C₅H₄N₂O₂ (space group #11), under 1 GPa
functional: r2SCAN+D3(BJ)
longest O–neighbour distance in the first coordination sphere: 1.221 angstrom
change in cell volume: -5.396 %